Within r2SCAN+U+rVV10, RbKCoCl4 (P21/m) is found to have a mean spins with what they induce (Co) of 3 μB.

Within r2SCAN+U, NiNb3(PO4)6 (P1) is found to have a net magnetic moment of 0.03 μB per atom.

Within r2SCAN, GdAl intermetallic (Pbcm, orthorhombic) is found to have an electrons per atom (filled shells, Gd 5d) of 2.2, a band centre from the Fermi level (filled shells, Gd 5d) of -1.61 eV, an electrons per atom (filled shells, Gd 4f) of 7.0, a band centre from the Fermi level (filled shells, Gd 4f) of -5.35 eV, an electrons per atom (filled shells, Al 3p) of 2.3 and a band centre from the Fermi level (filled shells, Al 3p) of -2.21 eV.

Within r2SCAN, HfNi5P4 (hafnium nickel phosphide) (Immm, orthorhombic) is found to have a permittivity at 633 nm (ε1) of 2.0 and a permittivity at 633 nm (ε2) of 17.

La2Cu4Zn3In intermetallic (P-4m2, tetragonal) was studied in r2SCAN, where its plasma frequency equals 3.98 eV, its rms Fermi velocity equals 4.33 ×10⁵ m/s, its resistivity times mean free path equals 14.7 ×10⁻¹⁶ Ω m², its lowest plasma frequency equals 3.29 eV, its highest plasma frequency equals 4.28 eV and its resistivity times mean free path along best axis equals 12.3 ×10⁻¹⁶ Ω m².

Within r2SCAN+U, BiCo2BP2O10 (P21/m) is found to have an electrons per atom (filled shells, B 2p) of 1.0, a band centre from the valence band top (filled shells, B 2p) of -6.54 eV, an electrons per atom (filled shells, P 3p) of 1.1, a band centre from the valence band top (filled shells, P 3p) of -6.10 eV, an electrons per atom (filled shells, O 2p) of 5.1 and a band centre from the valence band top (filled shells, O 2p) of -3.73 eV.

Within r2SCAN+rVV10, C15H19ClO3 (P-1) is found to have an elastic constant (C11) of 15.4 GPa, an elastic constant (C12) of 9.3 GPa, an elastic constant (C13) of 6.3 GPa, an elastic constant (C22) of 14.0 GPa, an elastic constant (C23) of 5.9 GPa and an elastic constant (C33) of 13.3 GPa.

Within r2SCAN, Cs2PuF6 (cesium plutonium fluoride) (P-3m1, trigonal) is found to have an electron density of states mass of 26 m_e, an effective density of conduction states at 300 K of 3.3e+21 per cm³, a distance to the next conduction band of its spin of 0.20 eV, a distance to the conduction bottom of the other spin of 0.95 eV, a hole density of states mass of 27 m_e and an effective density of valence states at 300 K of 3.5e+21 per cm³.

Y4IrAu3 intermetallic (P4/mmm, tetragonal) was studied in r2SCAN, where its plasma frequency equals 5.40 eV, its rms Fermi velocity equals 6.54 ×10⁵ m/s, its resistivity times mean free path equals 11.8 ×10⁻¹⁶ Ω m², its lowest plasma frequency equals 5.23 eV, its highest plasma frequency equals 5.48 eV and its resistivity times mean free path along best axis equals 11.1 ×10⁻¹⁶ Ω m².

Within r2SCAN, La2Ni4GaSi (P-3m1) is found to have a field gradient Vzz (La) of -14.4 ×10²¹ V/m², a field gradient's asymmetry (La) of 0.00, a quadrupole coupling size (La) of 71.7 MHz, a highest NQR line (La) of 15.4 MHz, a field gradient Vzz (Ga) of 9.73 ×10²¹ V/m² and a field gradient's asymmetry (Ga) of 0.00.

Within r2SCAN+U+rVV10, Rb6MnI8 (R-3) is found to have an energy above hull of 31 meV/atom, a density of 3.95 g/cm³ and a formation energy with spin-orbit coupling of -1.496 eV/atom.

Within HSE06, KAg2AlF6 (R-3) is found to have a calculated least direct gap of 4.57 eV, a calculated band gap with spin-orbit coupling of 4.41 eV and a calculated least direct gap with spin-orbit coupling of 4.41 eV.